DFT results

Calculations on Mg2MoO4Cl2 in Amm2 with GGA-PBE yield an average volume per atom of 32.0 Å³ per atom.